Computed values

## RbAuS (Cmcm)
MACE-MPA-0 (machine-learned potential) results
remark: doubtful: it relaxed to a cell whose proportions differ from the given one's by over 8%
formation energy: -0.77 eV per atom

## LaFe2Al (R-3m)
rSCAN results
remark: doubtful: it includes the strain energy of another functional's geometry
formation energy: -0.07 eV per atom